Simulation summary

compound & case & method & result \\
\hline
gaseous AlMe2(iPr) & - & PBE0-D3(BJ) & total dipole moment 0.20 D; energy of the highest occupied molecular orbital -6.77 eV; calculated ε_LUMO − ε_HOMO 6.21 eV; ZPVE 428.1 kJ mol⁻¹; standard absolute molar entropy, 298 K 429 J/(mol K); strongest infrared absorption peak, harmonic wavenumber 742 cm^-1 \\
gaseous AlMe(SiH3) & name: methyl(silyl)aluminium & ωB97M-V without VV10//ωB97X-D3(BJ) & permanent electric dipole moment 1.18 D \\
gaseous SiCl(OEt) & name: chloro(ethoxo)silicon & ωB97M-V without VV10//ωB97X-D3(BJ) & permanent electric dipole moment 1.76 D \\
P–Te pair (neutral atoms, isolated) & lowest state found, positive when the dipole vector (− to +) points toward Te & scalar-relativistic r2SCAN & dipole moment at R = 1.2 Å 1.14 D; dipole moment at R = 1.3 Å 0.96 D; dipole moment at R = 1.4 Å 0.91 D; dipole moment at R = 1.5 Å 0.95 D; dipole moment at R = 1.6 Å 1.00 D; dipole moment at R = 1.8 Å 1.02 D \\
gaseous MoO(acac)2(OH)2 & acac: acetylacetonate & ωB97X-D3(BJ) & magnitude of the dipole moment 4.90 D \\
gaseous [AlCl2(NEtMe)]2 & - & PBE0-D3(BJ) & total dipole moment 1.36 D; energy of the highest occupied molecular orbital -8.42 eV; calculated ε_LUMO − ε_HOMO 7.96 eV; ZPVE 611.9 kJ mol⁻¹; standard absolute molar entropy, 298 K 595 J/(mol K); strongest infrared absorption peak, harmonic wavenumber 594 cm^-1 \\
gaseous SnH3(vinyl) & name: trihydrido(vinyl)tin & ωB97M-V without VV10//ωB97X-D3(BJ) & permanent electric dipole moment 0.58 D \\
Al–Ta pair (neutral atoms, isolated) & lowest state found, positive when the dipole vector (− to +) points toward Ta & scalar-relativistic r2SCAN & dipole moment at R = 0.6 Å 2.65 D; dipole moment at R = 0.7 Å 3.54 D; dipole moment at R = 0.8 Å 3.31 D; dipole moment at R = 0.9 Å 2.28 D; dipole moment at R = 1 Å 2.15 D; dipole moment at R = 1.1 Å 1.95 D \\
gaseous Ir(allyl)(CO)3 & name: (allyl)tricarbonyliridium & ωB97M-V without VV10//ωB97X-D3(BJ) & permanent electric dipole moment 1.83 D \\
gaseous [AlH2Et]2 & - & PBE0-D3(BJ) & total dipole moment 0.00 D; energy of the highest occupied molecular orbital -7.53 eV; calculated ε_LUMO − ε_HOMO 7.01 eV; ZPVE 419.7 kJ mol⁻¹; standard absolute molar entropy, 298 K 419 J/(mol K); strongest infrared absorption peak, harmonic wavenumber 1449 cm^-1 \\
gaseous V(NtBu)F3 & - & PBE0-D3(BJ) & total dipole moment 3.99 D; energy of the highest occupied molecular orbital -8.52 eV; calculated ε_LUMO − ε_HOMO 5.92 eV; ZPVE 352.2 kJ mol⁻¹; standard absolute molar entropy, 298 K 440 J/(mol K); strongest infrared absorption peak, harmonic wavenumber 780 cm^-1 \\
gaseous WMe5 & name: pentamethyltungsten & ωB97M-V without VV10//ωB97X-D3(BJ) & permanent electric dipole moment 1.67 D \\
He–Sr pair (neutral atoms, isolated) & lowest state found, positive when the dipole vector (− to +) points toward Sr & scalar-relativistic r2SCAN & dipole moment at R = 0.07 Å 0.39 D; dipole moment at R = 0.1 Å 0.10 D; dipole moment at R = 0.125 Å 0.27 D; dipole moment at R = 0.15 Å 0.25 D; dipole moment at R = 0.2 Å 0.35 D; dipole moment at R = 0.25 Å 0.45 D \\
an isolated pair of neutral Mn and Rb atoms & lowest electronic state found, positive if the Rb end is positive & scalar-relativistic r2SCAN & dipole moment at R = 3.25 Å 2.40 D; dipole moment at R = 3.5 Å 2.73 D \\
gaseous HfF4(PH3) & name: tetrafluoro(phosphine)hafnium & ωB97M-V without VV10//ωB97X-D3(BJ) & permanent electric dipole moment 4.58 D \\
Ne–Zn pair (neutral atoms, isolated) & lowest state found, positive when the dipole vector (− to +) points toward Zn & scalar-relativistic r2SCAN & dipole moment at R = 0.15 Å -4.55 D; dipole moment at R = 0.2 Å -4.18 D; dipole moment at R = 0.25 Å -3.61 D; dipole moment at R = 0.3 Å 0.36 D; dipole moment at R = 0.35 Å 1.16 D; dipole moment at R = 0.4 Å 1.75 D \\
gaseous Ru(O2CH)3 & name: tris(formato)ruthenium & ωB97M-V without VV10//ωB97X-D3(BJ) & permanent electric dipole moment 0.00 D \\
Ca–Ge pair (neutral atoms, isolated) & lowest state found, positive when the dipole vector (− to +) points toward Ge & scalar-relativistic r2SCAN & dipole moment at R = 1.8 Å -7.56 D; dipole moment at R = 2 Å -4.74 D; dipole moment at R = 2.2 Å -2.41 D; dipole moment at R = 2.4 Å -3.10 D \\
gaseous Ta(SiH3)Cl4 & - & ωB97X-D3(BJ) & magnitude of the dipole moment 0.36 D \\
gaseous CuCl(PH3) & name: chloro(phosphine)copper & ωB97M-V without VV10//ωB97X-D3(BJ) & permanent electric dipole moment 7.84 D \\
gaseous Y(OiPr)3 & - & PBE0-D3(BJ) & total dipole moment 0.16 D; energy of the highest occupied molecular orbital -7.10 eV; calculated ε_LUMO − ε_HOMO 5.73 eV; ZPVE 766.5 kJ mol⁻¹; standard absolute molar entropy, 298 K 629 J/(mol K); strongest infrared absorption peak, harmonic wavenumber 1205 cm^-1 \\
gaseous SiH3(NiPr2) & name: (diisopropylamino)silane (DIPAS) & ωB97M-V without VV10//ωB97X-D3(BJ) & permanent electric dipole moment 1.35 D \\
gaseous ScHBr2 & - & ωB97X-D3(BJ) & magnitude of the dipole moment 0.44 D \\
gaseous Ta(C19H33N3)(NMe2)3 (C19H33N3 has SMILES C1CCC(N=C([N-]C2CCCCC2)[N-]C2CCCCC2)CC1) & from the crystal with space group P-1, 2 formula units per primitive cell & rev-vdW-DF2 & dipole moment magnitude 4.56 D; Ta-N bond length (avg.) 2.032 Å \\